Within DFT-LDA, La-doped anatase TiO2 with 2 La substituting for Ti and 1 oxygen vacancy per 24 formula units (lowest arrangement found, stress-free, space group Pmm2, the ideal anatase cell's axes a ≤ b) (remark: not checked against measurements; the anatase cell is partly reconstructed; an anion lies between two sites, so this means little; includes local shifts around the defects) is found to have an average a-axis polar displacement of titanium atoms of 0.000 angstrom, an average polar displacement of Ti along b of 0.000 angstrom and a polar displacement parallel to c averaged over titanium sites of 0.022 angstrom. rutile TiO2–ZrO2 with (100) superlattice ordering (1 and 1 cation planes in turn, stress-free, space group Cmc21, the ideal rutile cell's axes) was studied in DFT-LDA (remark: not checked against measurements; undoped rutile TiO2 comes out much too soft), where its average a-axis polar displacement of titanium atoms equals 0.000 angstrom, its average polar displacement of Ti along b equals 0.000 angstrom and its polar displacement parallel to c averaged over titanium sites equals 0.212 angstrom. a (111) SrTiO3/LaScO3 perovskite SL (2 and 2 cation planes in turn, stress-free, space group P1, pseudocubic axes a ≤ b ≤ c) was studied in DFT (PBEsol) (remark: not checked against measurements; omits the quantum motion that keeps real SrTiO3 non-polar), where its average a-axis polar displacement of titanium atoms equals 0.037 angstrom, its average polar displacement of Ti along b equals 0.059 angstrom and its polar displacement parallel to c averaged over titanium sites equals 0.013 angstrom. anatase TiO2 co-doped with 1 Ga and 1 Ta on Ti sites per 16 formula units (lowest arrangement found, stress-free, space group Pmm2, the ideal anatase cell's axes a ≤ b) was studied in DFT (PBEsol) (remark: not checked against measurements; includes local shifts around the defects), where its average a-axis polar displacement of titanium atoms equals 0.000 angstrom, its average polar displacement of Ti along b equals 0.000 angstrom, its polar displacement parallel to c averaged over titanium sites equals 0.002 angstrom and its P_ionic from formal oxidation states equals 0.3 μC/cm2. Within DFT (PBEsol), a (001) SrTiO3/CaZrO3 perovskite SL (1 and 1 cation planes in turn, stress-free, space group Pc, pseudocubic axes a ≤ b) (remark: not checked against measurements; omits the quantum motion that keeps real SrTiO3 non-polar) is found to have an average a-axis polar displacement of titanium atoms of 0.125 angstrom, an average polar displacement of Ti along b of 0.125 angstrom and a polar displacement parallel to c averaged over titanium sites of 0.094 angstrom. Within r2SCAN+rVV10, a rutile TiO2 supercell (8 formula units) with 1 Si substituting for Ti ((001) film at +2% biaxial strain, space group C2, the ideal rutile cell's axes a ≤ b) (remark: not checked against measurements; functionals disagree on how polar it is; undoped rutile TiO2 comes out much too soft; includes local shifts around the defects) is found to have an average a-axis polar displacement of titanium atoms of 0.004 angstrom, an average polar displacement of Ti along b of 0.004 angstrom and a polar displacement parallel to c averaged over titanium sites of 0.000 angstrom. Within DFT (PBEsol), rutile TiO2 with 2 Al for Ti and 1 O vacancy in 8 formula units (lowest arrangement found, (101) film at -1% biaxial strain, space group P1, the ideal rutile cell's axes) (remark: not checked against measurements; undoped rutile TiO2 comes out much too soft; includes local shifts around the defects) is found to have an average a-axis polar displacement of titanium atoms of 0.037 angstrom, an average polar displacement of Ti along b of 0.038 angstrom, a polar displacement parallel to c averaged over titanium sites of 0.045 angstrom and a P_ionic from formal oxidation states of 12.5 μC/cm2. Within r2SCAN+rVV10, perovskite SrTiO3 ((001) film at +1% biaxial strain, space group Ima2, pseudocubic axes a ≤ b) (remark: not checked against measurements; omits the quantum motion that keeps real SrTiO3 non-polar) is found to have an average a-axis polar displacement of titanium atoms of 0.082 angstrom, an average polar displacement of Ti along b of 0.082 angstrom and a polar displacement parallel to c averaged over titanium sites of 0.000 angstrom. anatase TiO2 with 1 Ba for Ti and 1 O vacancy in 8 formula units (lowest arrangement found, stress-free, space group Cm, the ideal anatase cell's axes a ≤ b) was studied in DFT-LDA (remark: not checked against measurements; the anatase cell is probably only metastable; the anatase cell is partly reconstructed; an anion lies between two sites, so this means little; functionals give different space groups; includes local shifts around the defects), where its average a-axis polar displacement of titanium atoms equals 0.000 angstrom, its average polar displacement of Ti along b equals 0.164 angstrom and its polar displacement parallel to c averaged over titanium sites equals 0.165 angstrom. Within DFT-LDA, perovskite-phase SrTiO3 with Ba occupying 4 of the Sr sites in 8 formula units (one quasi-random cell, (001) film at -1% biaxial strain, space group P42mc, pseudocubic axes a ≤ b) (remark: not checked against measurements; for one orientation of the dopants; omits the quantum motion that keeps real SrTiO3 non-polar; includes local shifts around the defects) is found to have an average a-axis polar displacement of titanium atoms of 0.000 angstrom, an average polar displacement of Ti along b of 0.000 angstrom and a polar displacement parallel to c averaged over titanium sites of 0.111 angstrom. TiO2 (anatase, 8 f.u.) with Bi on 1 of the Ti sites and 1 H in interstitial positions (lowest arrangement found, stress-free, space group P1, the ideal anatase cell's axes a ≤ b) was studied in DFT-LDA (remark: not checked against measurements; includes local shifts around the defects), where its average a-axis polar displacement of titanium atoms equals 0.037 angstrom, its average polar displacement of Ti along b equals 0.027 angstrom and its polar displacement parallel to c averaged over titanium sites equals 0.057 angstrom. a (001) SrTiO3/CaHfO3 perovskite SL (1 and 1 cation planes in turn, stress-free, space group Pc, pseudocubic axes a ≤ b) was studied in DFT-LDA (remark: not checked against measurements; omits the quantum motion that keeps real SrTiO3 non-polar), where its average a-axis polar displacement of titanium atoms equals 0.099 angstrom, its average polar displacement of Ti along b equals 0.099 angstrom and its polar displacement parallel to c averaged over titanium sites equals 0.081 angstrom. Within DFT (PBEsol), a rutile TiO2 supercell (8 formula units) with 1 Al substituting for Ti and 1 F for O (lowest arrangement found, (110) film at 0% biaxial strain, space group Cm, the ideal rutile cell's axes a ≤ b) (remark: not checked against measurements; undoped rutile TiO2 comes out much too soft; includes local shifts around the defects) is found to have an average a-axis polar displacement of titanium atoms of 0.015 angstrom, an average polar displacement of Ti along b of 0.015 angstrom and a polar displacement parallel to c averaged over titanium sites of 0.057 angstrom. Within r2SCAN+rVV10, BaTiO3 (perovskite) with vacancy concentrations of 1/8 V_Ti and 2/8 V_O per formula unit (lowest arrangement found, stress-free, space group Cm, pseudocubic axes a ≤ b ≤ c) (remark: not checked against measurements; includes local shifts around the defects) is found to have an average a-axis polar displacement of titanium atoms of 0.054 angstrom, an average polar displacement of Ti along b of 0.054 angstrom and a polar displacement parallel to c averaged over titanium sites of 0.094 angstrom. an anatase TiO2 supercell of 16 formula units containing 1 substitutional Mg (Ti site) and 1 interstitial Mg (lowest arrangement found, stress-free, space group Pmm2, the ideal anatase cell's axes a ≤ b) was studied in DFT-LDA (remark: not checked against measurements; includes local shifts around the defects), where its average a-axis polar displacement of titanium atoms equals 0.000 angstrom, its average polar displacement of Ti along b equals 0.000 angstrom and its polar displacement parallel to c averaged over titanium sites equals 0.004 angstrom. Within r2SCAN+rVV10, rutile TiO2–SnO2 with (100) superlattice ordering (3 and 3 cation planes in turn, stress-free, space group P2, the ideal rutile cell's axes) (remark: not checked against measurements; undoped rutile TiO2 comes out much too soft) is found to have an average a-axis polar displacement of titanium atoms of 0.000 angstrom, an average polar displacement of Ti along b of 0.000 angstrom and a polar displacement parallel to c averaged over titanium sites of 0.152 angstrom. a (100) superlattice of rutile TiO2 and SnO2 (1 and 3 cation planes in turn, stress-free, space group P2, the ideal rutile cell's axes) was studied in DFT-LDA (remark: not checked against measurements; undoped rutile TiO2 comes out much too soft), where its average a-axis polar displacement of titanium atoms equals 0.000 angstrom, its average polar displacement of Ti along b equals 0.000 angstrom, its polar displacement parallel to c averaged over titanium sites equals 0.172 angstrom and its P_ionic from formal oxidation states equals 8.1 μC/cm2. perovskite SrTiO3 with 2 Ca for Sr in 8 formula units (one quasi-random cell, stress-free, space group Pmm2, pseudocubic axes a ≤ b ≤ c) was studied in DFT (PBEsol) (remark: not checked against measurements; the perovskite cell's tilts and polarity may come from its cation order; omits the quantum motion that keeps real SrTiO3 non-polar; includes local shifts around the defects), where its average a-axis polar displacement of titanium atoms equals 0.000 angstrom, its average polar displacement of Ti along b equals 0.000 angstrom and its polar displacement parallel to c averaged over titanium sites equals 0.111 angstrom. Within DFT (PBEsol), anatase-type TiO2 doped with 2 Ti-site Sc and 2 O-site Cl per 8 formula units (lowest arrangement found, stress-free, space group P1, the ideal anatase cell's axes a ≤ b) (remark: not checked against measurements; includes local shifts around the defects) is found to have an average a-axis polar displacement of titanium atoms of 0.077 angstrom, an average polar displacement of Ti along b of 0.001 angstrom, a polar displacement parallel to c averaged over titanium sites of 0.002 angstrom and a P_ionic from formal oxidation states of 3.5 μC/cm2. Ga-substituted rutile TiO2 (8-f.u. supercell, 2 Ga_Ti, 1 oxygen vacancy) (lowest arrangement found, (110) film at 0% biaxial strain, space group Cm, the ideal rutile cell's axes a ≤ b) was studied in r2SCAN+rVV10 (remark: not checked against measurements; functionals disagree on whether it's polar; for one orientation of the dopants; undoped rutile TiO2 comes out much too soft; includes local shifts around the defects), where its average a-axis polar displacement of titanium atoms equals 0.059 angstrom, its average polar displacement of Ti along b equals 0.059 angstrom and its polar displacement parallel to c averaged over titanium sites equals 0.068 angstrom. SrTiO3 in the perovskite structure with 1 vacant Sr site and 1 vacant O site for every 4 formula units (lowest arrangement found, stress-free, space group P1, pseudocubic axes a ≤ b ≤ c) was studied in r2SCAN+rVV10 (remark: not checked against measurements; functionals disagree on whether it's polar; omits the quantum motion that keeps real SrTiO3 non-polar; includes local shifts around the defects), where its average a-axis polar displacement of titanium atoms equals 0.061 angstrom, its average polar displacement of Ti along b equals 0.032 angstrom and its polar displacement parallel to c averaged over titanium sites equals 0.158 angstrom. a perovskite SrTiO3 supercell of 8 formula units with 2 Ti replaced by Ga and 1 O removed (lowest arrangement found, stress-free, space group Pmm2, pseudocubic axes a ≤ b ≤ c) was studied in DFT-LDA (remark: not checked against measurements; omits the quantum motion that keeps real SrTiO3 non-polar; includes local shifts around the defects), where its average a-axis polar displacement of titanium atoms equals 0.023 angstrom, its average polar displacement of Ti along b equals 0.000 angstrom and its polar displacement parallel to c averaged over titanium sites equals 0.000 angstrom. anatase-type TiO2 doped with 1 Ti-site Dy and 1 O-site F per 8 formula units (lowest arrangement found, stress-free, space group Cm, the ideal anatase cell's axes a ≤ b) was studied in r2SCAN+rVV10 (remark: not checked against measurements; the anatase cell is probably only metastable; includes local shifts around the defects), where its average a-axis polar displacement of titanium atoms equals 0.012 angstrom, its average polar displacement of Ti along b equals 0.000 angstrom and its polar displacement parallel to c averaged over titanium sites equals 0.054 angstrom. Within DFT (PBEsol), a perovskite cell of 8 SrTiO3 units with co-substitution of 1 Ti by Sc and 1 O by F (lowest arrangement found, stress-free, space group Cm, pseudocubic axes a ≤ b ≤ c) (remark: not checked against measurements; omits the quantum motion that keeps real SrTiO3 non-polar; includes local shifts around the defects) is found to have an average a-axis polar displacement of titanium atoms of 0.031 angstrom, an average polar displacement of Ti along b of 0.031 angstrom and a polar displacement parallel to c averaged over titanium sites of 0.100 angstrom.